Compound; System; Theory; Remark; Lower bound on log10(r_uptake on Cu(111) / r_uptake on SiO2) at 150 °C; Lower bound on log10(r_uptake on Cu(111) / r_uptake on SiO2) at 250 °C; Lower bound on log10(r_uptake on Cu(111) / r_uptake on SiO2) at 350 °C; Upper bound of log_10(r_Cu(111)/r_SiO2), r = uptake rate, at 150 °C; Upper bound of log_10(r_Cu(111)/r_SiO2), r = uptake rate, at 250 °C; Upper bound of log_10(r_Cu(111)/r_SiO2), r = uptake rate, at 350 °C
clean Cu(111) surface versus an a-SiO2 surface with 4.1 OH groups per nm²; "initial uptake of methoxo(methyl)bis(methylcyclopentadienyl)hafnium after the inhibitor trimethoxy(propyl)silane (100 Pa; a full layer wherever it stays), at 10 Pa precursor"; transition-state theory on optB88-vdW//r²SCAN+rVV10 (no better than guessing on published processes); "r2SCAN+rVV10 missed its lab check on sticking probabilities; first steps on ideal surfaces, not a film's selectivity; one patch of a glass that a learned potential made; the limits are for a further step that takes 1 s or no time; the reference surface relaxed to a lower form; the slab has a lower form; this approach missed its lab check on selectivity; uptake on Cu(111) may be too high"; -10.3; 26.8; 22.6; -2.1; 33.4; 28.1